First-principles data

Task: estimate the PBE result for Ti₂S₂Te (I4₁md).
Answer: formation energy from the elements -0.91 eV per atom